We ran PBE on the (11-20) face of PbGeSi4 [P3m1] (6.1 Å slab) and found that its DOS within ~0.2 eV of E_F is 0.298 states/eV per atom.

When Sn3SiGe2O12 [P2] is calculated with PBEsol+D3(BJ) (remark: doubtful: it includes the strain energy of another functional's geometry), the ΔE_mix vs. P2 SnSiO4 and P2 SnGeO4 is 6.337 meV/atom.

When the (110) face of MoNi [P4/mmm] (11.1 Å slab) is calculated with SevenNet-l3i5 (machine-learned potential), the specific surface energy is 2.2 J/m2.

We ran r²SCAN on the (11-20) face of alumina (Al2O3) [R3m] (9.0 Å slab) and found that its ionization potential is 7.0 eV.